DFT results

formula & system & theory & remark & result \\
\hline
amorphous oxide with a metal composition of In:Ga:Zn = 1:3:6 & In atom (bonded to 5 O; 3.53 Å from the defect) at an O vacancy holding one H (charge +1; as H on metal; the missing O was bonded to 1 Ga and 3 Zn; nearest metals Ga at 1.7 Å, Zn at 2.0 Å, Zn at 2.1 Å, Zn at 2.6 Å and Zn at 3.4 Å) & DFT (r2SCAN) & not checked against measurements; a learned potential made the glass; without the cell's charged background, about 0.2 eV higher per unit of positive charge; with the core hole its sign may differ & initial-state In 1s binding energy relative to the average for indium in the defect-free film -0.02 eV; change in the atom's initial-state In 1s binding energy on introducing the defect 0.03 eV \\
Ru(10-10) with 4.4×10¹⁴ F/cm² on its terrace & etch step *RuF4 + *F → RuF5(g) (the Ru is an adatom, and takes F from the terrace), cell area 0.92 nm² & r2SCAN+rVV10 & its electronic state is in doubt; other bonds change too; r2SCAN+rVV10's magnetism here may be an artefact & ZPE correction to E$_a$ -0.02 eV \\